DFT results

* A15 V₃Pt(321) (space group No. 223): r2SCAN surface formation energy 2.79 J/m^2
* Ta2 Te9 (space group No. 2): r2SCAN+rVV10 bulk elastic modulus 19 GPa